Relaxed structures from a DFT study of these cases:
- Rh in place of one Zr atom 1.1 Å below the Si-terminated ZrSi2(021) surface; axes c < a < b
- Rh in place of one Zr atom 4.3 Å below the Si-terminated ZrSi2(021) surface; axes c < a < b
- Rh in place of one Zr atom 4.6 Å below the Si-terminated ZrSi2(021) surface; axes c < a < b

They can include metastable forms, forms that only their symmetry keeps from distorting, and reference structures, such as a clean host or a free molecule. Many lattices were held, and may come from another functional. Learned potentials proposed many of the starting structures, and made any amorphous part.

A slab (1 Rh, 32 Si and 15 Zr atoms), relaxed in rev-vdW-DF2 with the first 16 atoms held:
48
Lattice="8.4584 0 0 -1.6152 7.2137 0 0 0 25.7" pbc="T T F"
Si 7.926 1.775 5.5
Si 7.119 5.381 5.5
Si 4.59 1.028 5.852
Si 3.782 4.634 5.852
Zr 1.922 0.43 6.544
Zr 1.115 4.037 6.544
Zr 6.049 3.248 6.8
Zr 5.241 6.855 6.8
Si 3.381 2.651 7.493
Si 2.574 6.258 7.493
Si 0.045 1.904 7.844
Si -0.763 5.511 7.844
Si 6.331 1.417 8.789
Si 5.524 5.024 8.789
Si 2.995 0.67 9.141
Si 2.187 4.277 9.141
Zr 0.327 0.071 9.844
Zr -0.485 3.682 9.845
Zr 4.463 2.894 10.144
Zr 3.65 6.5 10.153
Si 1.801 2.298 10.779
Si 0.995 5.909 10.795
Si 6.895 1.544 11.133
Si 6.082 5.154 11.132
Si 4.755 1.058 12.138
Si 3.934 4.681 12.135
Si 1.409 0.306 12.437
Si 0.594 3.937 12.446
Zr 6.368 3.333 13.124
Zr 5.575 6.924 13.112
Zr 2.878 2.538 13.38
Zr 2.042 6.148 13.482
Si 0.179 1.935 13.95
Si -0.597 5.554 14.105
Si 5.354 1.204 14.499
Si 4.524 4.807 14.495
Si 3.113 0.804 15.45
Si 2.349 4.214 15.458
Si 6.606 7.126 15.747
Si 7.442 3.603 15.758
Rh 0.97 2.094 16.198
Zr 4.792 2.97 16.43
Zr 3.969 6.58 16.43
Zr 0.505 5.807 16.738
Si 7.149 1.6 17.175
Si 6.355 5.233 17.323
Si 2.967 1.165 17.777
Si 2.359 3.825 17.786

A slab (1 Rh, 32 Si and 15 Zr atoms), relaxed in rev-vdW-DF2 with the first 16 atoms held:
48
Lattice="8.4584 0 0 -1.6152 7.2137 0 0 0 25.7" pbc="T T F"
Si 7.926 1.775 5.5
Si 7.119 5.381 5.5
Si 4.59 1.028 5.852
Si 3.782 4.634 5.852
Zr 1.922 0.43 6.544
Zr 1.115 4.037 6.544
Zr 6.049 3.248 6.8
Zr 5.241 6.855 6.8
Si 3.381 2.651 7.493
Si 2.574 6.258 7.493
Si 0.045 1.904 7.844
Si -0.763 5.511 7.844
Si 6.331 1.417 8.789
Si 5.524 5.024 8.789
Si 2.995 0.67 9.141
Si 2.187 4.277 9.141
Zr 0.324 0.074 9.823
Zr -0.487 3.675 9.842
Zr 4.467 2.895 10.134
Zr 3.635 6.501 10.189
Si 1.771 2.284 10.753
Si 0.99 5.906 10.792
Si 6.862 1.536 11.123
Si 6.048 5.154 11.119
Si 4.685 1.186 12.223
Si 3.928 4.552 12.216
Si 1.343 0.25 12.396
Si 0.6 3.922 12.433
Zr 6.43 3.341 13.077
Zr 5.554 6.933 13.105
Rh 2.403 2.319 13.184
Zr 2.079 6.166 13.381
Si -0.604 5.561 14.032
Si 0.143 1.909 14.081
Si 5.518 1.287 14.548
Si 4.691 4.816 14.529
Si 3.237 0.864 15.22
Si 2.474 4.225 15.226
Si 7.471 3.571 15.782
Si 6.661 7.185 15.802
Zr 3.929 6.575 16.404
Zr 4.764 2.985 16.509
Zr 0.544 5.813 16.505
Zr 1.29 2.189 16.622
Si 7.133 1.602 17.293
Si 6.357 5.21 17.277
Si 3.427 0.771 17.602
Si 2.616 4.412 17.615

A slab (1 Rh, 32 Si and 15 Zr atoms), relaxed in rev-vdW-DF2 with the first 16 atoms held:
48
Lattice="8.4584 0 0 -1.6152 7.2137 0 0 0 25.7" pbc="T T F"
Si 7.926 1.775 5.5
Si 7.119 5.381 5.5
Si 4.59 1.028 5.852
Si 3.782 4.634 5.852
Zr 1.922 0.43 6.544
Zr 1.115 4.037 6.544
Zr 6.049 3.248 6.8
Zr 5.241 6.855 6.8
Si 3.381 2.651 7.493
Si 2.574 6.258 7.493
Si 0.045 1.904 7.844
Si -0.763 5.511 7.844
Si 6.331 1.417 8.789
Si 5.524 5.024 8.789
Si 2.995 0.67 9.141
Si 2.187 4.277 9.141
Zr 0.287 0.077 9.85
Zr -0.484 3.684 9.815
Zr 4.458 2.884 10.124
Zr 3.64 6.494 10.148
Si 1.775 2.294 10.771
Si 0.962 5.907 10.759
Si 6.882 1.645 11.223
Si 6.09 5.113 11.156
Si 4.742 1.086 12.134
Si 3.942 4.615 12.133
Si 1.353 0.299 12.412
Si 0.655 3.96 12.383
Rh 6.806 3.675 13.044
Zr 5.51 6.899 13.1
Zr 2.794 2.512 13.392
Zr 2.058 6.129 13.366
Si 0.1 1.952 13.978
Si -0.606 5.635 14.05
Si 5.344 1.274 14.453
Si 4.666 4.663 14.452
Si 3.158 0.684 15.356
Si 2.391 4.316 15.355
Si 7.354 3.55 15.678
Si 6.534 7.122 15.765
Zr 3.835 6.517 16.372
Zr 4.595 2.896 16.505
Zr 1.204 2.166 16.555
Zr 0.391 5.74 16.607
Si 7.034 1.621 17.176
Si 6.247 5.121 17.223
Si 3.333 0.708 17.692
Si 2.531 4.357 17.696
